First-principles data

Ca2LaFeO6 (space group R-3, #148), Co_Fe, 1 in every 4 substituted; HSE06 (remark: not the ground state; doubtful: it includes the strain energy of another functional's geometry); substitutional energy: 1.8 eV
Hf3ZrAl2 (space group P-3m1, #164); HSE06; B_0: 115 GPa
Mg3Cu2In2 (space group P2/m, #10); BEEF-vdW; theoretical band-gap energy: 0.0 eV
CaLaCuTe3 (010) surface (space group P2_1/m, #11), 6.4 Å thick film; LDA (remark: doubtful: it includes the strain energy of another functional's geometry); surface energy σ: 0.8 J/m^2
Ca2PbI6 (space group P-31m), neutral H interstitial, 27-atom cell; r²SCAN+rVV10; net spin magnetic moment per cell: 1 μ_B; largest on-site spin moment: 0.496 μ_B
Sn3GeSe4 (space group Cmc2_1, #36); PET-OMat-S (machine-learned potential) (remark: doubtful: it includes the strain energy of another functional's geometry); mixing enthalpy with respect to Pnma SnSe and Pnma GeSe: 2.772 meV atom⁻¹
BaMg2S3 (010) surface (space group Immm, #71), 10.3 Å thick film; HSE06; surface energy σ: 0.4 J/m^2
Hf3Zn3N (space group Fd-3m, #227), In_Hf, 1 in every 12 substituted; HSE06; substitutional energy: 2.2 eV